Calculated properties

VPd2Zn [P4/mmm]
functional: HSE06 hybrid DFT
formation energy: -0.4 eV per atom

AgTaZr [P4/nmm]
functional: TM
atomic volume: 19 Å^3/atom

Ag2Sb2O7 [C2/m]
functional: HSE06 hybrid DFT
formation energy: -0.6 eV per atom

ZnRhTi$_{2}$ [Fm$\bar{3}$m]
functional: r2SCAN meta-GGA
density of states N(E) averaged over approximately E$_{F}$ ± 0.2 eV: 1.013 states/eV per atom
avg. Fermi velocity v$_{F}$: 2.544 10⁵ m/s